Computed values

Formula & System & Method & Remark & Result \\
\hline
self-trapped holes (a peroxide at charge +2) in amorphous InGaZnO4 (cooled at 3 K/ps) & mean over sites at the top of the valence band & HSE06 (relaxed in HSE06) & a learned potential made the glass; not checked against measurements, and a related check on crystals missed & transition level below conduction band (+2/0) 1.66 eV; transition level below conduction band (+2/+1) 1.27 eV; transition level below conduction band (+1/0) 2.03 eV; transition level above valence band (+2/0) 0.99 eV; transition level above valence band (+2/+1) 1.38 eV; transition level above valence band (+1/0) 0.62 eV \\
bis(1-dimethylamino-2-propoxo)copper adsorbed on α-cristobalite SiO2(101) with 4.9 single silanols per nm² & undissociated, 0.61 molecules/nm² & r²SCAN+rVV10 & - & deformation energy of the surface 0.67 eV; deformation energy of the adsorbate 0.28 eV; interaction energy of the deformed adsorbate and surface -2.87 eV; nonlocal dispersion term of the adsorption energy -0.64 eV \\